{"compound": "SnPdAuAg", "space_group": "Pm, monoclinic", "system": "on the lattice of AgCuPdSn", "method": "vdW-DF-cx", "density of states within about 0.2 eV of the Fermi energy [states/eV per atom]": 0.356}
{"compound": "NiGe (nickel monogermanide)", "space_group": "P6₃/mmc, hexagonal", "method": "DFT-PBE", "density of states within about 0.2 eV of the Fermi energy [states/eV per atom]": 0.508, "mean carrier speed at the Fermi energy [10⁵ m/s]": 6.602, "modulus of rigidity (Hill average) [GPa]": 47.53, "Hill Young's modulus E_H [GPa]": 127.8, "total-energy difference E − E_Pm3̄m [meV atom⁻¹]": -207.8}
{"compound": "CoPtNi", "space_group": "Imm2", "system": "-0.75% uniaxial strain along [100]", "method": "DFT (LDA)", "density of states within about 0.2 eV of the Fermi energy [states/eV per atom]": 0.997, "mean carrier speed at the Fermi energy [10⁵ m/s]": 3.137, "electron spin polarization in an energy window around E_F [%]": -54.40, "maximum site-projected spin moment [μ_B]": 1.763}
{"compound": "TaVO₄", "space_group": "I4̄m2, tetragonal", "system": "-2% biaxial strain in the (110) plane", "method": "DFT-PBEsol", "density of states within about 0.2 eV of the Fermi energy [states/eV per atom]": 0.539, "electron spin polarization in an energy window around E_F [%]": 91.37, "maximum site-projected spin moment [μ_B]": 1.737, "energy difference ΔE with respect to the unstrained lattice [meV atom⁻¹]": 5.953, "mean in-plane stress (negative in compression) [GPa]": -3.390}
{"compound": "CaZn2Ga2", "space_group": "P4/nmm", "method": "DFT-PBEsol", "density of states within about 0.2 eV of the Fermi energy [states/eV per atom]": 0.322}
{"compound": "Ca2ZrTaO6", "space_group": "P4/mmm", "method": "DFT (r2SCAN)", "density of states within about 0.2 eV of the Fermi energy [states/eV per atom]": 0.193}
{"compound": "ordered Zr₀.₅Ti₀.₅Ge", "space_group": "Pmmn, orthorhombic", "method": "DFT (r2SCAN)", "density of states within about 0.2 eV of the Fermi energy [states/eV per atom]": 0.356}
{"compound": "Ti₂CS", "space_group": "P6₃/mmc, hexagonal", "method": "DFT-PBEsol", "density of states within about 0.2 eV of the Fermi energy [states/eV per atom]": 0.237}